First-principles data

Ta2NbCN2 (Amm2) / LDA / density of states within about 0.2 eV of the Fermi level: 0.230 states/eV per atom